Calculated properties

According to DFT (r2SCAN), orthorhombic B4Ta3V3 (space group Amm2, #38) has a partial DOS of Ta 5d states at EF per eV and Ta atom of 0.25, a partial DOS of V 3d states at EF per eV and V atom of 0.58 and a partial DOS of B 2p states at EF per eV and B atom of 0.067.
At the DFT (r2SCAN) level, tetragonal Fe4Ni15Ti (space group P4/mmm, #123) shows a partial DOS of Ti 3d states at EF per eV and Ti atom of 0.34, a partial DOS of Fe 3d states at EF per eV and Fe atom of 0.25 and a partial DOS of Ni 3d states at EF per eV and Ni atom of 0.61.
At the DFT (r2SCAN) level, tetragonal FeSb2Ti4 (space group I4/mcm, #140) shows a partial DOS of Ti 3d states at EF per eV and Ti atom of 0.75, a partial DOS of Fe 3d states at EF per eV and Fe atom of 0.58, a partial DOS of Sb 5s states at EF per eV and Sb atom of 0.006 and a partial DOS of Sb 5p states at EF per eV and Sb atom of 0.080.
According to DFT (r2SCAN), tetragonal AuIn3La (space group I4mm, #107) has a partial DOS of La 5d states at EF per eV and La atom of 0.51, a partial DOS of La 4f states at EF per eV and La atom of 0.085, a partial DOS of Au 5d states at EF per eV and Au atom of 0.047, a partial DOS of In 5s states at EF per eV and In atom of 0.023 and a partial DOS of In 5p states at EF per eV and In atom of 0.20.
According to DFT (r2SCAN), Sr2SnN2 (space group Cmce) has a partial DOS of Sr 4d states at EF per eV and Sr atom of 0.019, a partial DOS of Sn 5s states at EF per eV and Sn atom of 0.019, a partial DOS of Sn 5p states at EF per eV and Sn atom of 0.058 and a partial DOS of N 2p states at EF per eV and N atom of 0.057.
According to r2SCAN+rVV10, Ba2YSe3 (space group C2/m) has a partial DOS of Ba 5d states at EF per eV and Ba atom of 0.50, a partial DOS of Y 4d states at EF per eV and Y atom of 0.68 and a partial DOS of Se 4p states at EF per eV and Se atom of 0.043.
At the r2SCAN+rVV10 level, monoclinic Ge2NOSr6 (space group P21/c, #14) shows a partial DOS of Sr 4d states at EF per eV and Sr atom of 0.35, a partial DOS of Ge 4s states at EF per eV and Ge atom of 0.005, a partial DOS of Ge 4p states at EF per eV and Ge atom of 1.75, a partial DOS of O 2p states at EF per eV and O atom of 0.022 and a partial DOS of N 2p states at EF per eV and N atom of 0.099.
At the DFT (r2SCAN) level, Th2CuC2 (space group I4/mmm) shows a partial DOS of Th 6d states at EF per eV and Th atom of 0.47, a partial DOS of Th 5f states at EF per eV and Th atom of 0.26, a partial DOS of Cu 3d states at EF per eV and Cu atom of 0.10 and a partial DOS of C 2p states at EF per eV and C atom of 0.23.